Calculated properties

Formula & Space group & System & Theory & Remark & Result & measured \\
\hline
IrPt6Ru7Sc13Si & No. 1 & - & r2SCAN & - & net magnetic moment 0.00 μB per atom & - \\
CuZnSc2AlO6 & P2/m & - & r2SCAN & - & formation energy -2.86 eV per atom & - \\
BIr(100) surface & No. 63 & - & learned potential, on a structure that it relaxed and DFT didn't & - & adsorption energy of Si by a learned potential, on a structure that it relaxed and DFT didn't 0.61 eV & - \\
Sc2NiGe6 & C2/m & - & r2SCAN & - & density 6.19 g/cm³; cohesive energy 4.48 eV/atom; states at Fermi level 0.23 per eV per atom & - \\
AuCo15Ga16 & No. 225 & - & r2SCAN & - & formation energy -0.16 eV per atom & - \\
In12PSn10Te23Y2(010) surface & No. 44 & - & r2SCAN & on the Y2In6Sn4PTe11 side of (010), O next to Y, H to P & energy of H2O's fragments side by side in r2SCAN -0.66 eV & - \\
Zr7WN8 & Fm-3m & - & r2SCAN & - & bulk modulus 275 GPa & - \\
ZrGa2-type Al2Ti & - & - & r2SCAN & - & density 3.59 g/cm³; energy above competing phases -17 meV/atom; cohesive energy 4.42 eV/atom; states at Fermi level 0.36 per eV per atom & Al2Ti (I41/amd): density = 3.512 g/cm³ (X-ray density) \\
Al2CaTe4 & No. 97 & V_{Ca}^0 defect, μ_Ca at the Ca-rich limit & r2SCAN & - & formation energy 5.05 eV & - \\
Au3YZn2 & No. 164 & - & PBEsol & - & net magnetic moment 0.00 μB per atom & - \\
Ni2Cu2Zn3Sn & P63/mmc & - & HSE06 & - & computed band gap 0.00 eV & - \\
Br6Na2Pa(110) surface & No. 58 & slab: large & PET-MAD, on a structure that it relaxed and DFT didn't & - & adsorption energy of CO by a learned potential, which relaxed the structure -0.53 eV & - \\